| Compound | Symmetry | System | Functional | Remark | Result |
|---|---|---|---|---|---|
| orthorhombic Cd₃STe₂ | No. 44 | biaxially strained by -1% in the (001) plane | SevenNet-l3i5 (machine-learned potential) | - | strain energy 0.740 meV per atom; mean in-plane stress σ_∥ (positive = tensile) -0.365 GPa |
| AlSiO3 | P-31m | +1% biaxial strain in the (0001) plane | PET-MAD-S 1.6 (machine-learned potential) | - | strain energy 2.832 meV per atom; mean in-plane stress σ_∥ (positive = tensile) 4.176 GPa |
| AlB2-type TaB2 | P6/mmm | +2.4% uniaxial strain along [11-20] | PET-MAD-S 1.6 (machine-learned potential) | - | strain energy 6.688 meV per atom; uniaxial stress (+ tensile, − compressive) 9.733 GPa |
| RuCo6Ag3 | P3m1 | +3.6% uniaxial strain along [1-100], other dimensions held | hybrid DFT (HSE06) | doubtful | strain energy 9.564 meV per atom; uniaxial stress (+ tensile, − compressive) 5.703 GPa |